Computed values

compound & space group & case & method & mean density of states in a window of roughly ±0.2 eV centred on E$_{F}$ [states/eV per atom] \\
\hline
BaIrNiZn & R3m & (11-20) surface, 4.3 Å film & DFT-HSE06 & 0.432 \\